Simulation summary

Crystal & Space group & Case & Theory & Remark & Result \\
\hline
elementary step Al(CH$_{3}$)$_{2}$I* + * → Al(CH$_{3}$)I* + CH$_{3}$* on Cu(111) & - & - & harmonic transition-state theory on r2SCAN+rVV10//rev-vdW-DF2 & the same calculation in rev-vdW-DF2 missed its lab check on barriers & 200 °C forward rate constant, log10(k/s⁻¹) 5.8; 300 °C forward rate constant, log10(k/s⁻¹) 6.9; 400 °C forward rate constant, log10(k/s⁻¹) 7.7; log10 of the reactive sticking probability at 300 °C 0.0 \\
β-gallium(III) oxide & - & silver substitutional on gallium, at the Ga site with 6 O neighbors (average distance 2.00 Å), spin moment 2 μB in the 0 charge state and 1 μB in the -1 charge state & HSE & such energies were too low in their lab check & vertical PL energy, conduction band electron captured by the defect at q = 0 0.89 eV; vertical optical ionization energy, electron to the conduction band, initial charge state -1 2.89 eV \\
wurtzite-phase AlN in which 25% of the cations are replaced by magnesium and 25% by zirconium, with the substituents filling neighboring basal cation layers one by one & - & Al$_{24}$Mg$_{12}$Zr$_{12}$N$_{48}$ cell at its equilibrium lattice parameters & r²SCAN & - & static k value perpendicular to the c-axis at fixed strain 10.23; ε$_{zz}$ (static, z ∥ c) at constant strain 11.23 \\
Y$_{2}$O$_{3}$(s) & Ia-3 & etch reaction 1/2 Y2O3(s) + 3 HCl(g) + TMEDA(g) → YCl3(TMEDA)(g) + 1.5 H2O(g) (TMEDA = tetramethylethylenediamine) & r2SCAN+rVV10 & - & overall energy of reaction per atom etched -1.29 eV \\
vacuum-separated HfO$_{2}$ (101) slab containing 5 cation planes and constructed from the tetragonal structure (space group P42/nmc) & - & reference cell for hkl: 3.6 × 3.6 × 5.2 Å, adsorbate loading per face: 1 NH$_{3}$ per 45 Å² & r2SCAN on r2SCAN+rVV10 geometries & not checked against measurements & energy of the parent bulk crystal relative to the bulk monoclinic (P21/c) phase 147.5 meV per cation \\
hydroxylated α-Al$_{2}$O$_{3}$(0001) (15.3 bridging OH per nm²) with adsorbed SiI$_{4}$ & - & adsorbed as the whole molecule, 0.73 per square nanometre & r2SCAN+rVV10 & not checked against measurements & adsorption energy, defined as E(adsorbate/surface) − E(surface) − E(free adsorbate) -0.61 eV \\
Ta(HN(CH$_{3}$)$_{2}$)(NH$_{2}$)* dissociation to Ta(NH$_{2}$)* + HN(CH$_{3}$)$_{2}$* on ε-TaN(10-11) (N-terminated) & - & - & r2SCAN+rVV10//rev-vdW-DF2 & the same calculation in rev-vdW-DF2 missed its lab check; the barrier may be too low, as DFT didn't follow the whole path & activation energy (E$_{a}$) relative to the adsorbed reactant state 1.21 eV \\
reaction [Mn(H$_{2}$O)$_{6}$]³⁺ ⇌ [Mn(OH)(H$_{2}$O)$_{5}$]²⁺ + H⁺ in aqueous solution & - & - & r2SCAN-D4/SMD//B3LYP-D4 with 12 explicit outer waters & the same calculation in ωB97M-V/SMD missed its lab check; the method's mean absolute error on like measurements is 2.6 log units; a structure keeps a stray imaginary mode & acid ionization constant (pK_a) at 25 °C -3.4 \\
gaseous AlH2(NEt2) & - & name: (diethylamido)dihydridoaluminium & r2SCAN-D4//ωB97X-D3(BJ) & this method's mean absolute error is over its lab check's limit & ionisation energy (vertical) 8.15 eV \\
reaction Co(acac)* → Co(CH3C(O)CHC(CH2)O)* + H* on Si-terminated CoSi2(111) & - & acac: acetylacetonate & rev-vdW-DF2 & - & carbon-hydrogen distance in the activated complex (bond being broken) 1.58 Å; magnitude of the imaginary frequency at the transition state in the rigid-slab approximation 1137 cm⁻¹; net atomic Bader charges summed over the adsorbate in the transition state -1.19 e; zero-point energy correction to the forward activation energy -0.18 eV \\
a-SiO$_{2}$-coated a-InGaZnO$_{4}$ & - & Ga atom (bonded to 5 O at 1.86 to 2.12 Å; 5.2 Å into the amorphous InGaZnO4 from the interface) in a stack & HSE & one small model of the interface & q_Ga (IAO, ground state) 1.07 e \\
a-SiO$_{2}$ slab with 4.1 surface OH per nm² & - & reaction O-H* + MoO2Cl2 → O-MoO2Cl* + HCl at a full inhibitor layer of (3-aminopropyl)triethoxysilane (bound by APTES + H* → SiC7H18NO2* + C2H6O; 1.4 per nm²), slab cell with a surface area of 1.45 nm² & rev-vdW-DF2//r2SCAN+rVV10 & not checked against measurements; an unconfirmed saddle; one patch of a glass that a learned potential made; the slab has a lower form & ΔE‡ relative to the separated reactants 0.29 eV; barrier height measured from the adsorbed state 1.14 eV \\
HCOOH* → COOH* + H* on Co(0001) & - & - & rev-vdW-DF2 & the barrier may be far too high, as the path may not begin at the reactant's lowest pose & carbon-hydrogen distance in the activated complex (bond being broken) 1.29 Å; magnitude of the imaginary frequency at the transition state in the rigid-slab approximation 69 cm⁻¹; net atomic Bader charges summed over the adsorbate in the transition state -0.50 e; zero-point energy correction to the forward activation energy -0.10 eV \\
polar orthorhombic (Pca21) HfO2 with uncompensated vacancies on 1.56% of the O sites & - & stress-free, Hf32O63 cell & r2SCAN+rVV10 & - & mean Z* of Hf 5.17 e; mean Z* of O -2.63 e \\
O vacancy in an orthorhombic-phase Hf$_{0.5}$Zr$_{0.5}$O$_{2}$ stack with TiN(111) top and bottom electrodes and an additional 5.6 O atoms/nm² & - & (2 Hf, 2 Zr)-coordinated site in the orthorhombic Hf$_{0.5}$Zr$_{0.5}$O$_{2}$ film, 6.3 Å off the outer plane of electrode atoms at interface no. 1, 6.3×10¹³ defects per cm² & HSE & one site in one model; includes a false magnetism of the electrode; far spins add noise; not checked against measurements & ΔE$_{f}$ at the gate-electrode Fermi level, O$_{2}$ molecules as reference 6.02 eV; energy to transfer this site's O into an inner interstitial site of the electrode (negative if energetically favourable) 7.10 eV; scavenging energy for moving this site's O into an existing N vacancy in the electrode (negative = favourable) 1.57 eV; ΔE$_{seg}$ of O from this site to the nearer interface (negative = favourable) 1.63 eV \\
the gas-phase ligand exchange AlH(CH3)2 + Zn(C2H5)2 → AlH(C2H5)(CH3) + Zn(C2H5)(CH3) & - & - & transition-state theory with Eckart tunneling on ωB97M-V//ωB97X-D3(BJ) & not checked against measurements; part of the path wasn't followed, so the barrier may be higher; overstated, as the saddle lies below the reactants; another path may be far faster & log10 of the fraction of collisions leading to reaction at 100 °C (high-pressure limit) -1.0; log10 of the fraction of collisions leading to reaction at 200 °C (high-pressure limit) -2.1; log10 of the fraction of collisions leading to reaction at 300 °C (high-pressure limit) -2.8; log10 of the fraction of collisions leading to reaction at 400 °C (high-pressure limit) -3.2 \\
isolated system of one neutral bromine atom and one neutral tellurium atom & - & b = 0 trajectory on the lowest electronic state found, as a function of relative translational energy & scalar-relativistic Hartree-Fock & not checked against measurements & minimum interatomic separation R$_{min}$ in a collision at 1 eV 2.071 Å; minimum interatomic separation R$_{min}$ in a collision at 3 eV 1.956 Å; minimum interatomic separation R$_{min}$ in a collision at 10 eV 1.753 Å; minimum interatomic separation R$_{min}$ in a collision at 30 eV 1.510 Å; minimum interatomic separation R$_{min}$ in a collision at 100 eV 1.203 Å; minimum interatomic separation R$_{min}$ in a collision at 300 eV 0.933 Å \\
gas-phase dissociative electron attachment e⁻ + GaMe2(OCH2CF3) → GaMe(OCH2CF3) + CH3⁻ & - & - & r2SCAN-D4//ωB97X-D3(BJ) & not checked against measurements & 0 K thermochemical threshold energy 3.09 eV \\
bare TiN(100) & - & reaction Ru(EtCp)(dmpd) → Ru(dmpd)* + EtCp* (Ru(EtCp)(dmpd) = (2,4-dimethylpentadienyl)(ethylcyclopentadienyl)ruthenium) at a full inhibitor layer of butanal (bound by butanal → C4H7O* + ½ H2; 5.6 per nm²), 1.78 nm² cell, gas at 10 Pa & transition-state theory on optB88-vdW//r2SCAN+rVV10 & not checked against measurements; a surface atom is drawn up, over an unknown barrier; from a constrained structure, not a true saddle; the final products' energy is unknown; with estimated vibrations & log10 of the site-normalized net reaction rate in s⁻¹ at 150 °C, with competing channels neglected -72.6; log10 of the site-normalized net reaction rate in s⁻¹ at 250 °C, with competing channels neglected -59.0; log10 of the site-normalized net reaction rate in s⁻¹ at 350 °C, with competing channels neglected -49.7 \\
cuprite copper(I) oxide & - & molybdenum substitutional on copper & r2SCAN with HSE06 band edges & spin-orbit coupling matters here, and is left out; less sure for a partly filled d or f shell; a charge may not be stable & charge-state transition level (+1/+2) referenced to the VBM 0.24 eV; charge-state transition level (+1/+2) under the CBM 1.79 eV \\
a-InGaZnO (In:Ga:Zn = 2:1:1) & - & In atom (bonded to 6 O; 3.50 Å from the defect) at interstitial H (charge +1; as a hydroxyl; nearest metals Zn at 2.3 Å, In at 2.6 Å, In at 2.7 Å, In at 2.9 Å and In at 2.9 Å) & LAK on r2SCAN geometries & such values missed their lab check, which had only other elements; a learned potential made the glass & C_Q (e²qQ/h) of ¹¹⁵In 268 MHz \\
a single Ru adatom at a B step (with a triangular microfacet), with Mn in every third site of its edge, of Ru(0001) & - & - & transition-state theory on RPBE with PBEsol's prefactor & the same calculation in r2SCAN+rVV10 missed its lab check on barriers; functionals disagree on its spin; the added element's arrangement is assumed & rate constant k(25 °C) per path for hops along the step's lower edge 7.2 s⁻¹; rate constant k(100 °C) per path for hops along the step's lower edge 1300 s⁻¹; rate constant k(250 °C) per path for hops along the step's lower edge 510000 s⁻¹; rate constant k(400 °C) per path for hops along the step's lower edge 1.4e+07 s⁻¹ \\
tantalum disilicide (TaSi$_{2}$) & P6$_{2}$22 & germanium substitutional on tantalum & r²SCAN & not checked against measurements & E$_{f}$ − E$_{f}$,min for Ge sites, Ta-rich limit bounded by zero native defect formation energy 6.66 eV; E$_{f}$ − E$_{f}$,min for Ge sites, Si-rich limit bounded by zero native defect formation energy 0.42 eV; formation energy relative to the most stable Ge site, at the midpoint of the chemical potential range 3.54 eV \\
isolated system of one neutral germanium atom and one neutral silver atom & - & lowest-lying state found, measured from the free-atom dissociation limit & scalar-relativistic PBE0 & not checked against measurements & potential energy of interaction with the atoms 1.3 Å apart 40.50 eV; potential energy of interaction with the atoms 1.4 Å apart 25.20 eV; potential energy of interaction with the atoms 1.5 Å apart 15.55 eV; potential energy of interaction with the atoms 1.6 Å apart 9.231 eV; potential energy of interaction with the atoms 1.8 Å apart 2.505 eV; potential energy of interaction with the atoms 2 Å apart -0.286 eV \\